* BaSrSnBiO6 (F-43m): MACE-MPA-0 (machine-learned potential) (remark: doubtful: the cell and its end members may not have kept one structure) mixing enthalpy with respect to Fm-3m Ba2SnBiO6 and Fm-3m Sr2SnBiO6 2.077 meV per atom